HSE06 hybrid DFT gives In2CrMnO6 [#1] a calculated widest gap near the Fermi level of 2.358 eV, a calculated gap between filled and empty levels of 2.358 eV and a largest spin moment on one atom of 3.517 μB.